| formula | space group | system | functional | remark | result |
|---|---|---|---|---|---|
| SiHI2 adsorbed on a silicon-terminated C54 TiSi2(111) surface already carrying 4.4 CH3CH(CH3)O per square nanometer | - | 1.36 nm² cell | RPBE//rev-vdW-DF2 | the same calculation in rev-vdW-DF2 missed its lab check on clean surfaces; the surface itself rearranges; the layer rearranges into a higher form than its reference, and a lower one may exist; the layer has a lower arrangement that the search missed; the search may have missed a lower arrangement of the layer | formation energy E_f with respect to gaseous HI, SiH4 and H2 1.50 eV; coverage-induced change in adsorption energy from the clean surface (positive if weaker) 2.97 eV |
| amorphous InGaO_x (In/Ga = 3/1) | - | O atom (bonded to 3 In; 3.21 Å from the defect) at an O vacancy (charge 0; the missing O was bonded to 3 In and 1 Ga; nearest metals In at 1.7 Å, In at 2.0 Å, Ga at 2.4 Å, In at 2.7 Å and In at 3.6 Å) | r2SCAN | not checked against measurements; a learned potential made the glass; with the core hole its sign may differ | initial-state ΔBE(O 1s) vs. the O mean in the defect-free film -0.53 eV; initial-state O 1s core-level shift (CLS) from the same atom's binding energy in the pristine structure 0.07 eV |
| amorphous oxide with a metal composition of In:Ga:Zn = 3:1:1 | - | In atom (bonded to 5 O at 2.06 to 2.41 Å), defect-free, quenched sample 7 | HSE06 on r2SCAN geometries | such values missed their lab check, which had only other elements; a learned potential made the glass; the sign means little, as η is near 1 | ¹¹⁵In quadrupole coupling C_Q (eQV_zz/h) 251 MHz |
| gas-phase dissociative ionization e⁻ + Co(NH2)(chd) → Co(chd)⁺ + NH2 + 2 e⁻ | - | chd: 1,3-cyclohexadiene | CCSD(T)//ωB97X-D3(BJ) | not checked against measurements; a ground state's spin is unsure; spin-contaminated | 0 K thermochemical limit for the reaction 9.40 eV |
| wurtzite AlN with Be on 16.7% of the cation sites and Zr on 16.7% of the cation sites | - | stress-free, one quasi-random Al32Be8Zr8N48 cell, uniform polarization reversal through the layered hexagonal structure | PBEsol | the same calculation in r2SCAN+rVV10 missed its lab check; real films switch at far lower fields | intrinsic E_c from the steepest slope of the path (forward) 16.0 MV/cm; intrinsic coercive field for backward switching, from the steepest slope of the energy path 15.4 MV/cm |
| Mn grain boundary diffusion along the Σ9 (114)[1-10] symmetric tilt boundary in fcc Cu | - | - | RPBE | the same calculation in r2SCAN missed its lab check | activation enthalpy of diffusion in the [1-10] direction, including any defect formation enthalpy 1.38 eV; activation enthalpy of diffusion in the [22-1] direction, including any defect formation enthalpy 1.57 eV |
| hafnon (hafnium orthosilicate) | - | N–N defect pair (N_{O}–N_{O}), in its lowest form at each charge | r2SCAN | the pair may not be bound; not checked against measurements | relaxation volume in charge state -2 with the Fermi level at the valence band maximum 7.1 Å3; relaxation volume of the defect with charge -2, electron chemical potential at the CBM -0.8 Å3; formation energy shift per percent of tensile biaxial (001) strain, q = -2, at E_F = E_V -98 meV/%; dE_f/dε (uniaxial stress ∥ [100], tensile ε > 0, q = -2, E_F = E_VBM) -47 meV/% |
| gaseous WPhF5 | - | name: pentafluoro(phenyl)tungsten | G0W0@ωB97X-D3(BJ)//ωB97X-D3(BJ) | not checked against measurements | binding energy of occupied level 13, counted from the highest, with levels of like energy grouped 16.0 eV; binding energy of occupied level 14, counted from the highest, with levels of like energy grouped 16.8 eV; binding energy of occupied level 15, counted from the highest, with levels of like energy grouped 17.2 eV; binding energy of occupied level 16, counted from the highest, with levels of like energy grouped 17.9 eV; binding energy of occupied level 17, counted from the highest, with levels of like energy grouped 18.1 eV; binding energy of occupied level 18, counted from the highest, with levels of like energy grouped 18.6 eV |
| the aqueous oxidation of the Si-Si bond of SiF3-Si(OH)3 (a cluster model of silicon) by peracetic acid | - | 3 further explicit waters, etchant at 1 mol/L, multistep oxidation | ωB97M-V/SMD//B3LYP-D4 | this method missed its lab check | ΔG‡ at 25 °C (maximum rise in G from the reactants or any prior minimum) 35.2 kJ/mol; log10 k (Eyring, per bond, k in s⁻¹, 25 °C, 1 M etchant) 6.6; per-bond log_10(k_TST/L mol⁻¹ s⁻¹) at 25 °C in the dilute limit 6.6 |
| amorphous oxide with a metal composition of In:Ga:Zn = 1:4:1 | - | O atom (bonded to 3 Ga at 1.85 to 1.86 Å), defect-free, quenched sample 6 | HSE06 on r2SCAN geometries | such values missed their lab check; a learned potential made the glass | ¹⁷O NMR quadrupolar coupling parameter C_Q 5.30 MHz |
| cubic RuSi (ruthenium monosilicide) | Pm-3m, cubic | vacancy–B defect pair (V_{Ru}–B_{i}) | PBEsol + defect scattering theory | not checked against measurements | dilute-limit defect resistivity per at.% 11.7 μΩ cm per at.% |
| GaSb (space group F-43m) doped with 5.5×10²⁰ cm⁻³ Mg occupying 3.12% of the Ga sublattice | - | periodic array of neutral dopants, at the undoped r2SCAN+rVV10 lattice, no spin-orbit coupling | r2SCAN | not checked against measurements | depth of the Fermi level below the VBM 0.241 eV; E_C − E_F 0.771 eV |